Relaxed structures from a DFT study of randomly placed Zr atoms on Al sites in NiAl (Pm-3m); 6.1 per 100 lattice sites, or 12% of the Al sites

They can include metastable forms, forms that only their symmetry keeps from distorting, and reference structures, such as a clean host or a free molecule. Many lattices were held, and may come from another functional. Learned potentials proposed many of the starting structures, and made any amorphous part.

A periodic cell (93 Al, 106 Ni and 13 Zr atoms), relaxed in PBEsol with the lattice free:
212
Lattice="-0.0033 -11.6464 5.8274 2.8974 -5.8054 -11.6209 14.5517 2.9162 2.9147" pbc="T T T"
Zr 4.342 -7.3 -10.15
Al 10.2 -4.403 -10.075
Ni 2.801 -8.762 -8.652
Ni 11.658 -5.846 -8.662
Ni 8.793 -5.856 -8.64
Ni 2.846 -5.847 -8.595
Ni 5.797 -5.837 -8.588
Ni 5.803 -8.69 -8.524
Zr 4.392 -13.118 -7.294
Al 13.119 -7.274 -7.254
Al 7.289 -4.354 -7.292
Al 13.12 -4.379 -7.251
Al 4.275 -10.118 -7.216
Al 7.289 -10.146 -7.156
Al 10.237 -10.126 -7.223
Al 4.268 -7.306 -7.181
Al 7.276 -7.253 -7.198
Al 10.256 -7.296 -7.236
Al 4.28 -4.396 -7.249
Al 10.252 -4.382 -7.242
Al 15.945 -4.407 -7.248
Ni 8.829 -5.86 -5.853
Ni 8.815 -2.95 -5.877
Ni 5.695 -2.934 -5.883
Ni 5.818 -14.7 -5.779
Ni 2.847 -14.517 -5.792
Ni 2.86 -11.591 -5.757
Ni 8.762 -11.525 -5.756
Ni 5.772 -8.704 -5.753
Ni 8.769 -8.666 -5.784
Ni 11.698 -8.687 -5.792
Ni 14.537 -8.703 -5.803
Ni 17.349 -8.683 -5.804
Ni 5.707 -5.857 -5.835
Ni 2.829 -5.834 -5.782
Ni 11.686 -5.84 -5.816
Ni 14.534 -5.843 -5.79
Ni 14.494 -2.954 -5.757
Ni 2.864 -2.877 -5.836
Ni 11.693 -2.936 -5.817
Ni 11.713 -11.578 -5.738
Ni 5.748 -11.497 -5.746
Ni 2.826 -8.73 -5.738
Zr 7.239 -13.114 -4.356
Al 10.215 -10.135 -4.374
Al 4.312 -7.258 -4.35
Al 7.251 -7.306 -4.369
Al 13.126 -7.243 -4.354
Al 4.268 -4.361 -4.371
Zr 7.246 -4.436 -4.394
Al 10.252 -4.379 -4.359
Al 13.104 -4.402 -4.352
Al 1.418 -4.333 -4.379
Al 10.243 -1.454 -4.426
Al 13.124 -1.469 -4.355
Al 7.264 -16.092 -4.25
Al 4.358 -16.002 -4.312
Al 4.297 -13.102 -4.322
Al 13.11 -13.076 -4.341
Al 10.219 -13.047 -4.253
Al 4.311 -10.146 -4.324
Al 7.276 -10.112 -4.316
Al 13.113 -10.119 -4.335
Al 15.946 -10.131 -4.303
Al 10.222 -7.255 -4.343
Al 15.96 -7.27 -4.307
Al 15.958 -4.375 -4.326
Al 15.957 -1.442 -4.284
Ni 8.793 -14.599 -2.85
Ni 11.67 -14.573 -2.853
Ni 14.495 -14.567 -2.917
Ni 2.876 -11.612 -2.888
Ni 5.742 -11.576 -2.884
Ni 8.733 -11.599 -2.894
Ni 11.737 -11.613 -2.906
Ni 14.504 -11.59 -2.899
Ni 2.848 -8.699 -2.939
Ni 5.781 -8.697 -2.92
Ni 14.536 -8.677 -2.868
Ni 8.727 -8.637 -2.916
Ni 11.716 -8.649 -2.935
Ni 5.762 -5.863 -2.907
Ni 8.77 -5.853 -2.887
Ni 2.837 -5.815 -2.948
Ni 11.685 -5.825 -2.908
Ni 14.534 -5.809 -2.871
Ni 8.77 -3.019 -2.906
Ni 2.872 -2.895 -2.923
Ni 5.722 -2.91 -2.891
Ni 11.721 -2.942 -2.944
Ni 14.537 -2.929 -2.889
Ni 5.74 -14.6 -2.841
Ni 2.884 -14.524 -2.813
Al 4.345 -13.071 -1.473
Al 7.273 -13.106 -1.461
Al 1.411 -10.167 -1.496
Al 7.245 -10.167 -1.488
Al 4.309 -10.136 -1.478
Zr 10.24 -10.121 -1.454
Al 1.388 -7.251 -1.495
Al 4.318 -7.251 -1.506
Al 7.272 -7.25 -1.479
Al 1.4 -4.366 -1.515
Al 4.341 -4.39 -1.522
Al 13.082 -4.358 -1.453
Zr 10.197 -1.481 -1.467
Al 1.419 -1.441 -1.528
Al 13.139 -1.438 -1.469
Al 10.222 -13.103 -1.442
Al 13.06 -13.094 -1.427
Zr 15.966 -13.105 -1.399
Al 13.158 -10.146 -1.427
Al 15.987 -10.128 -1.413
Al 15.963 -7.259 -1.413
Al 10.225 -7.213 -1.434
Al 13.103 -7.247 -1.436
Al 7.281 -4.361 -1.43
Al 10.219 -4.421 -1.447
Al 15.958 -4.341 -1.442
Al 4.381 -1.487 -1.405
Al 7.269 -1.458 -1.442
Ni 2.845 -8.684 -0.18
Ni 2.837 -2.923 -0.173
Ni 2.899 -11.649 -0.067
Ni 5.76 -11.612 -0.086
Ni 5.81 -8.716 -0.104
Ni 2.834 -5.797 -0.111
Ni 5.819 -5.822 -0.06
Ni 8.734 -11.616 -0.026
Ni 11.725 -11.638 0.028
Ni 14.536 -8.695 0.027
Ni 8.691 -8.645 -0.017
Ni 8.746 -5.807 0.009
Ni 11.674 -5.806 0.024
Ni 14.521 -5.783 -0.016
Ni 5.894 -2.878 -0.005
Ni 11.678 -2.945 0.025
Ni 14.515 -2.895 -0.016
Ni 2.945 -0.037 -0.007
Ni 11.707 0.01 0.041
Ni 14.535 -0.002 -0.007
Ni 14.51 -11.586 0.079
Ni 11.716 -8.638 0.05
Ni 8.721 -2.952 0.057
Ni 5.877 -0.066 0.088
Ni 8.691 -0.022 0.107
Al 4.284 -13.096 1.441
Zr 7.242 -13.083 1.445
Al 4.393 -10.253 1.399
Al 10.222 -10.171 1.436
Al 7.239 -10.126 1.392
Al 1.375 -7.197 1.401
Al 7.24 -7.232 1.429
Al 10.188 -7.248 1.438
Al 1.369 -4.398 1.443
Al 10.205 -4.353 1.44
Zr 4.327 -4.262 1.429
Al 13.089 -4.348 1.447
Al 13.064 -1.472 1.437
Al 1.438 -13.096 1.459
Al 15.979 -10.153 1.47
Zr 1.478 -10.121 1.504
Al 13.093 -10.134 1.464
Zr 4.288 -7.348 1.509
Al 13.13 -7.214 1.467
Al 7.306 -4.372 1.482
Al 7.301 -1.507 1.515
Al 10.2 -1.473 1.492
Al 4.396 -1.41 1.519
Al 10.2 1.395 1.516
Al 13.082 1.448 1.473
Ni 8.733 -11.555 2.837
Ni 8.722 -8.707 2.757
Ni 14.498 -0.041 2.833
Ni 14.498 2.867 2.847
Ni 5.752 -11.655 2.944
Ni 11.726 -11.629 2.868
Ni 14.541 -11.603 2.91
Ni 11.681 -8.652 2.857
Ni 14.537 -8.711 2.89
Ni 8.787 -5.787 2.876
Ni 11.641 -5.781 2.87
Ni 14.499 -5.761 2.875
Ni 8.79 -2.92 2.934
Ni 11.638 -2.916 2.913
Ni 14.474 -2.875 2.859
Ni 11.636 -0.039 2.916
Ni 2.97 -11.672 2.989
Ni 5.814 -8.876 2.96
Ni 5.855 -5.705 2.955
Ni 2.873 -5.639 2.978
Ni 5.864 -2.867 2.993
Ni 3.118 -8.98 3.146
Al 13.059 -4.335 4.341
Al 1.396 -10.26 4.433
Al 7.285 -10.276 4.392
Al 13.135 -10.158 4.363
Zr 10.193 -10.086 4.392
Zr 7.312 -7.313 4.41
Al 13.042 -7.258 4.354
Al 4.402 -7.241 4.411
Al 10.233 -7.202 4.368
Al 10.2 -4.36 4.367
Al 13.074 -1.444 4.352
Al 4.471 -10.277 4.52
Ni 14.489 -8.741 5.846
Ni 11.623 -5.764 5.836
Ni 14.369 -5.755 5.791
Ni 5.91 -8.883 5.941
Ni 11.68 -8.699 5.895
Ni 8.732 -8.758 6.028
Al 13.085 -7.231 7.258

A periodic cell (93 Al, 106 Ni and 13 Zr atoms), relaxed in PBEsol with the lattice free:
212
Lattice="-2.914 5.8203 -11.6126 2.9136 -11.6248 -5.7984 -14.5743 -2.9087 0.0018" pbc="T T T"
Al -13.145 -7.266 -15.948
Al -10.284 -7.256 -15.889
Al -4.31 -7.251 -15.927
Al -7.318 -7.223 -15.922
Al -7.312 -4.366 -15.905
Al -4.301 -4.398 -15.913
Al -1.39 -4.383 -15.942
Ni -14.597 -2.852 -14.556
Ni -11.723 -2.854 -14.56
Ni -11.694 -8.773 -14.496
Ni -8.834 -8.734 -14.501
Ni -0.019 -5.866 -14.507
Ni -14.584 -5.759 -14.542
Ni -5.777 -5.787 -14.508
Ni -2.831 -5.849 -14.486
Ni -11.692 -5.715 -14.525
Ni -8.828 -5.73 -14.501
Ni -5.837 -2.953 -14.518
Ni -8.763 -2.875 -14.543
Ni -2.797 -2.938 -14.511
Al -10.231 -10.205 -13.062
Al -10.242 -7.222 -13.079
Al -4.326 -4.398 -13.058
Al -13.167 -4.256 -13.068
Al -7.287 -4.289 -13.052
Al -13.194 -1.478 -13.068
Al -7.267 -1.473 -13.078
Al -1.414 -1.424 -13.06
Al -13.145 -10.225 -13.036
Al -1.433 -7.276 -13.019
Zr -13.131 -7.239 -13.016
Zr -7.307 -7.245 -13.031
Al -4.319 -7.234 -13.044
Al -1.464 -4.371 -13.023
Al -10.24 -4.297 -13.039
Al -16.021 -1.427 -13.042
Zr -10.221 -1.357 -13.018
Zr -4.345 -1.439 -12.988
Zr -7.309 1.454 -13.03
Al -4.304 1.501 -13.029
Ni -11.677 -8.857 -11.606
Ni -8.805 -8.821 -11.631
Ni -5.778 -8.718 -11.593
Ni -2.904 -8.704 -11.632
Ni 0.008 -8.727 -11.589
Ni -0.034 -5.865 -11.551
Ni -5.785 -5.755 -11.558
Ni -2.872 -5.819 -11.578
Ni -11.718 -5.618 -11.586
Ni -8.754 -5.638 -11.591
Ni -14.648 -2.898 -11.552
Ni -17.459 2.881 -11.591
Ni -14.633 2.939 -11.568
Ni -2.871 2.913 -11.555
Ni -8.741 3.05 -11.567
Ni -14.628 -5.747 -11.544
Ni -5.801 -2.98 -11.532
Ni -2.858 -2.96 -11.543
Ni -11.765 -2.879 -11.539
Ni -8.679 -2.888 -11.544
Ni -14.643 -0.053 -11.543
Ni -5.8 0.011 -11.459
Ni -2.859 0.064 -11.535
Ni -11.729 3.03 -11.542
Ni -5.738 2.952 -11.548
Ni -11.862 -0.136 -11.442
Ni -8.548 -0.142 -11.413
Al -13.105 -10.188 -10.155
Al -7.297 -10.18 -10.238
Al -4.366 -10.195 -10.228
Zr -10.255 -7.219 -10.2
Al -4.354 -7.231 -10.196
Zr -10.2 1.416 -10.184
Al -10.21 -10.234 -10.146
Al -13.164 -7.253 -10.113
Al -1.447 -7.287 -10.143
Al -7.294 -7.23 -10.137
Al -7.278 -4.368 -10.115
Al -4.319 -4.353 -10.137
Al -1.414 -4.379 -10.13
Al -13.18 -4.336 -10.122
Al -10.223 -4.252 -10.129
Al -13.212 -1.5 -10.077
Al -10.206 -1.503 -10.076
Al -7.19 -1.515 -10.077
Al -4.333 -1.467 -10.071
Al -1.495 -1.443 -10.118
Al -16.03 1.443 -10.131
Al -13.196 1.434 -10.105
Al -7.217 1.497 -10.084
Al -4.349 1.455 -10.117
Al -1.476 1.458 -10.087
Al -4.32 4.337 -10.133
Ni -8.783 -11.695 -8.776
Ni -5.817 -8.652 -8.817
Ni -2.947 -8.673 -8.784
Ni -11.642 -11.666 -8.721
Ni -11.701 -8.766 -8.69
Ni -8.778 -8.703 -8.735
Ni 0.063 -8.709 -8.748
Ni -5.785 -5.79 -8.719
Ni -2.9 -5.801 -8.725
Ni 0.024 -5.839 -8.703
Ni -11.719 -5.725 -8.685
Ni -8.755 -5.742 -8.682
Ni -5.793 -2.967 -8.679
Ni -14.632 -2.929 -8.652
Ni -11.718 -2.908 -8.662
Ni -8.714 -2.918 -8.653
Ni -2.871 -2.942 -8.699
Ni -0.026 -2.874 -8.683
Ni -11.749 -0.065 -8.664
Ni -8.659 -0.058 -8.656
Ni -14.632 -0.029 -8.656
Ni -5.792 0.014 -8.66
Ni -2.895 0.014 -8.674
Ni -8.665 2.944 -8.702
Ni -5.77 2.935 -8.667
Ni -2.918 2.901 -8.679
Al -10.192 -13.094 -7.255
Al -13.101 -10.207 -7.256
Al -10.258 -10.187 -7.269
Zr -7.353 -10.176 -7.269
Zr -4.433 -10.206 -7.261
Al 1.561 -10.202 -7.257
Al -1.446 -7.255 -7.315
Al -13.094 -7.25 -7.312
Al -10.221 -7.249 -7.258
Al -7.293 -7.221 -7.289
Al -4.371 -7.228 -7.269
Al -7.279 -4.38 -7.274
Al -4.344 -4.366 -7.268
Al -1.414 -4.389 -7.286
Al -10.233 -4.346 -7.275
Al -10.221 -1.452 -7.284
Al -7.246 -1.482 -7.257
Al -4.341 -1.467 -7.298
Al -10.197 1.404 -7.256
Al -7.286 1.482 -7.271
Zr -1.4 -10.182 -7.248
Al -13.15 -4.347 -7.246
Al -13.166 -1.474 -7.238
Al -1.466 -1.463 -7.241
Al -4.351 1.452 -7.237
Al -1.466 1.462 -7.237
Ni -8.778 -5.779 -5.863
Ni -5.841 -5.797 -5.854
Ni -2.892 -5.775 -5.87
Ni 0.089 -5.764 -5.882
Ni -5.839 -2.955 -5.887
Ni -2.849 -2.952 -5.88
Ni -11.692 -2.904 -5.855
Ni -8.775 -2.91 -5.877
Ni 0.028 -2.908 -5.853
Ni -8.738 -0.039 -5.868
Ni -5.846 0.014 -5.889
Ni 0.118 -11.665 -5.752
Ni -11.628 -11.645 -5.8
Ni 0.178 -8.773 -5.789
Ni -11.658 -8.691 -5.834
Ni -8.817 -8.674 -5.788
Ni -3.01 -8.723 -5.761
Ni -11.697 -5.804 -5.847
Ni -14.577 -2.913 -5.819
Ni -14.587 -0.036 -5.796
Ni -11.693 -0.036 -5.838
Ni -2.848 0.02 -5.847
Ni -5.917 -11.661 -5.677
Ni -2.92 -11.66 -5.703
Ni -8.813 -11.646 -5.75
Ni -5.846 -8.652 -5.732
Al -10.234 -10.143 -4.363
Zr -1.39 -7.276 -4.422
Al -13.113 -7.249 -4.411
Al -10.241 -7.225 -4.384
Al -7.331 -7.236 -4.421
Al 1.526 -7.234 -4.377
Al -13.12 -4.36 -4.386
Al -4.348 -4.38 -4.421
Al -10.253 -4.343 -4.436
Al -7.316 -4.333 -4.431
Al -1.413 -4.314 -4.386
Al -13.143 -1.48 -4.393
Al -10.245 -1.479 -4.435
Al -7.311 -1.476 -4.448
Zr -4.332 -1.476 -4.377
Al -1.377 -1.47 -4.377
Al -1.441 1.433 -4.36
Al -4.366 1.47 -4.399
Al -7.337 -10.108 -4.32
Al -4.387 -7.214 -4.335
Ni -8.769 -5.777 -3.079
Ni -5.887 -5.765 -3.057
Ni -8.783 -0.085 -3.052
Ni -11.721 -5.833 -2.965
Ni -2.862 -5.752 -2.966
Ni -11.714 -2.899 -2.963
Ni -8.776 -2.881 -3.026
Ni -5.917 -2.92 -2.96
Ni -5.908 -0.042 -2.969
Ni 0.09 -5.735 -2.916
Ni -14.535 -2.92 -2.917
Ni -2.788 -2.915 -2.898
Ni 0.052 -2.9 -2.927
Ni -2.778 -0.02 -2.907
Al -7.323 -4.3 -1.479
Al -10.233 -1.459 -1.476
Al -7.333 -1.505 -1.463
Al -13.139 -4.372 -1.442
Zr -10.208 -4.383 -1.442
Al -4.333 -1.456 -1.423
Al -1.4 -1.472 -1.448

A periodic cell (93 Al, 106 Ni and 13 Zr atoms), relaxed in PBEsol with the lattice free:
212
Lattice="0.0033 -5.7878 11.6843 -8.6932 8.7015 5.8494 -11.6104 -8.7113 -2.9395" pbc="T T T"
Al -12.968 -7.213 -1.524
Al -10.132 -7.207 -1.432
Ni -11.518 -8.727 -0.099
Ni -14.633 -5.752 -0.137
Ni -11.453 -5.714 0.019
Ni -8.729 -5.755 0.094
Ni -8.783 -2.888 0.153
Ni -5.851 -2.914 0.153
Zr -13.017 -7.173 1.444
Al -13.046 -1.46 1.446
Al -1.416 -1.479 1.408
Al -4.365 -1.446 1.432
Al -10.105 -7.275 1.484
Al -7.309 -4.354 1.511
Al -4.363 -4.379 1.52
Al -15.935 -4.316 1.466
Al -13.07 -4.283 1.513
Al -10.188 -4.321 1.547
Al -10.17 -1.395 1.512
Al -7.314 -1.425 1.524
Ni -2.872 0.05 2.663
Ni -2.864 -2.96 2.816
Ni -5.891 0.056 2.841
Ni -8.72 -8.732 2.945
Ni -5.863 -5.82 2.922
Ni -17.384 -2.944 2.948
Ni -5.875 -2.92 2.914
Ni -14.456 -0.066 2.884
Ni -11.618 -0.002 2.94
Ni -5.844 2.945 2.871
Ni -11.53 -8.677 3.026
Ni -8.727 -5.764 2.956
Ni -11.561 -5.735 3.004
Ni -14.505 -2.892 2.955
Ni -8.736 -2.876 2.957
Ni -11.603 -2.841 2.966
Ni -17.385 -0.182 2.973
Ni -20.23 -0.069 2.965
Ni -8.728 0.042 2.955
Ni -8.644 2.866 2.994
Ni -14.497 -5.729 3.074
Al -7.285 -7.267 4.327
Al -4.371 -4.368 4.325
Al -13.017 -10.151 4.447
Al -10.139 -10.197 4.355
Al -10.133 -7.213 4.377
Al -15.952 -4.334 4.431
Al -13.035 -4.304 4.417
Al -10.158 -4.291 4.408
Al -7.276 -4.326 4.377
Al -18.817 -1.528 4.401
Al -15.918 -1.519 4.435
Zr -4.368 -1.46 4.391
Al -13.059 -1.446 4.413
Al -10.165 -1.413 4.405
Al -7.305 -1.402 4.392
Zr -1.414 -1.434 4.38
Zr -15.935 1.447 4.371
Al -13.037 1.367 4.427
Al -10.162 1.442 4.421
Al -7.272 1.44 4.439
Zr -4.367 1.479 4.413
Zr -13.124 4.256 4.397
Al -10.099 4.29 4.449
Al -7.207 4.327 4.414
Al -13.022 -7.206 4.457
Ni -8.716 -8.712 5.74
Ni -5.873 -5.827 5.735
Ni -11.547 -11.576 5.823
Ni -11.544 -8.661 5.818
Ni -11.58 -5.763 5.838
Ni -8.727 -5.768 5.767
Ni -11.603 -2.883 5.847
Ni -8.732 -2.866 5.824
Ni -5.918 -2.892 5.849
Ni -14.497 -8.673 5.88
Ni -14.488 -5.764 5.88
Ni -17.394 -2.946 5.872
Ni -14.479 -2.919 5.879
Ni -2.805 -2.923 5.935
Ni -17.415 -0.075 5.868
Ni -14.487 -0.054 5.927
Ni -11.597 -0.024 5.902
Ni -8.722 0.008 5.877
Ni -11.578 2.826 5.934
Ni -8.667 2.878 5.895
Ni -5.811 2.956 5.94
Ni -11.559 5.737 5.884
Ni -8.634 5.742 5.897
Ni -5.867 0.011 5.976
Ni -14.558 2.871 6.045
Ni -2.866 0.055 6.121
Al -10.145 -10.103 7.215
Al -7.309 -7.254 7.165
Al -4.427 -7.34 7.193
Al -10.137 -7.207 7.23
Al -13.011 -10.101 7.26
Al -15.962 -7.232 7.264
Al -13.028 -7.226 7.282
Al -15.951 -4.361 7.298
Al -13.037 -4.353 7.295
Zr -4.326 -4.417 7.313
Al -10.158 -4.314 7.263
Al -7.331 -4.336 7.255
Al -1.351 -4.309 7.331
Al -18.816 -1.483 7.323
Al -15.964 -1.484 7.309
Al -13.047 -1.489 7.313
Al -10.156 -1.457 7.303
Al -7.287 -1.46 7.318
Al -13.07 1.42 7.321
Al -10.132 1.416 7.328
Al -7.254 1.471 7.341
Al -10.113 4.293 7.309
Al -7.226 4.335 7.341
Al -4.353 -1.434 7.381
Al -16.001 1.398 7.364
Al -4.364 1.489 7.408
Ni -5.914 -8.753 8.575
Ni -8.745 -8.692 8.601
Ni -5.985 -5.826 8.633
Ni -11.499 -11.492 8.748
Ni -8.666 -11.45 8.718
Ni -14.521 -8.639 8.663
Ni -11.544 -8.63 8.673
Ni -17.386 -5.829 8.719
Ni -14.504 -5.805 8.707
Ni -11.571 -5.78 8.698
Ni -8.773 -5.776 8.684
Ni -17.391 -2.95 8.749
Ni -14.513 -2.938 8.734
Ni -11.606 -2.925 8.731
Ni -8.719 -2.898 8.741
Ni -14.517 -0.049 8.748
Ni -11.633 -0.026 8.72
Ni -8.682 -0.006 8.735
Ni -11.589 2.86 8.724
Ni -8.662 5.736 8.74
Ni -20.239 -2.96 8.771
Ni -5.846 -2.851 8.774
Ni -2.854 -2.867 8.838
Ni -5.836 0.019 8.791
Ni -8.678 2.896 8.762
Ni -5.807 2.923 8.804
Ni -2.701 -5.618 8.972
Al -15.948 -1.485 10.149
Al -10.157 -1.461 10.134
Al -13.109 1.424 10.142
Al -10.135 1.421 10.144
Zr -13.032 -10.068 10.231
Al -10.062 -10.051 10.217
Al -15.936 -7.275 10.158
Zr -7.343 -7.284 10.225
Al -13.035 -7.19 10.178
Al -10.215 -7.229 10.208
Zr -4.313 -7.168 10.168
Al -18.823 -4.411 10.181
Al -15.942 -4.4 10.175
Al -13.065 -4.393 10.162
Al -10.162 -4.361 10.183
Al -7.254 -4.342 10.161
Al -13.074 -1.5 10.157
Al -7.267 -1.441 10.197
Al -4.358 -1.42 10.213
Al -7.24 1.47 10.2
Al -10.156 4.3 10.227
Al -7.233 4.351 10.229
Al -7.298 -10.133 10.265
Al -4.394 -4.273 10.253
Al -1.365 -4.243 10.312
Ni -11.644 -0.03 11.503
Ni -11.67 2.814 11.475
Ni -17.34 -5.875 11.603
Ni -14.496 -5.837 11.635
Ni -11.647 -2.955 11.568
Ni -17.346 -2.915 11.575
Ni -14.51 -2.943 11.584
Ni -8.674 -2.94 11.572
Ni -5.853 -2.862 11.646
Ni -14.552 -0.05 11.569
Ni -8.659 0.019 11.591
Ni -5.806 0.032 11.617
Ni -8.645 2.895 11.617
Ni -14.548 -8.62 11.702
Ni -11.617 -5.781 11.665
Ni -8.763 -5.749 11.714
Ni -2.824 -5.708 11.677
Ni -2.921 -2.828 11.656
Ni -11.543 -8.63 11.76
Ni -5.88 -5.733 11.75
Al -15.972 -1.472 13.018
Al -13.063 -1.46 13.043
Al -15.894 -4.407 13.062
Al -13.054 -4.367 13.1
Al -10.179 -4.387 13.147
Al -7.315 -4.277 13.132
Al -4.379 -4.284 13.064
Zr -10.135 -1.523 13.098
Al -7.222 -1.406 13.11
Al -4.41 -1.38 13.089
Al -7.223 1.44 13.133
Zr -10.206 1.506 13.139
Al -15.956 -7.254 13.156
Zr -18.745 -4.368 13.165
Ni -14.532 -2.907 14.413
Ni -11.619 -3.012 14.61
Ni -5.772 0.019 14.606
Ni -11.522 -0.096 14.696
Ni -8.627 -0.034 14.651
Ni -8.645 2.898 14.652
Al -10.048 1.418 16.139
Al -7.211 1.385 16.08
